First-principles data

DFT-r2SCAN gives a P interstitial in cubic cobalt monoaluminide in Pm-3m, No. 221 (lowest-energy site, P coordinated by 4 Co and 4 Al) (remark: run without spin, though r2SCAN would give the crystal moments) a QTAIM atomic charge q(P) of -1.54 e and a Bader atomic volume of phosphorus of 15.4 Å^3.
DFT-r2SCAN predicts that an extra P atom in amorphous Ru50Ta50 (relaxed from the largest voids, mean over sites) (remark: a learned potential made the glass) has a Bader charge of P at its equilibrium site of -0.95 e, a Bader volume of P at rest of 14.2 Å^3, a local magnetic moment of P in the relaxed position of 0 Bohr magnetons and a relaxed NN distance around P of 2.31 Å.
DFT-r2SCAN predicts that interstitial P in Ni3Al in Pm-3m (most stable site, P next to 6 Ni) (remark: run without spin, though r2SCAN would give the crystal moments) has a QTAIM atomic charge q(P) of -0.11 e and a Bader atomic volume of phosphorus of 10.7 Å^3.
DFT-r2SCAN gives P substituting for Mo in amorphous MoN (unweighted average over sites) (remark: a learned potential made the glass) a Bader effective charge of P, positive for electron loss of 1.23 e, a volume of the Bader basin of P of 10.4 Å^3, a μ(P) of 0 Bohr magnetons and a d<sub>NN</sub> of P of 1.69 Å.
r2SCAN on r2SCAN+rVV10 geometries gives a P atom (bonded to 4 Ta of the surface) of reacted PH3 (split into P (on Ta) and 3 × H (on Ta)) on bare (110)-oriented tantalum surface (areal coverage of 0.81 per square nanometer) (remark: other products may be lower) an atoms-in-molecules (AIM) charge on P in the ground state of -1.05 e, an atoms-in-molecules (AIM) charge on P with the core vacancy present and its charge counted of -1.05 e and an extra electrons in the adsorbate's Bader volumes with the core hole relative to the ground state (overestimate of charge transfer) of 1.00.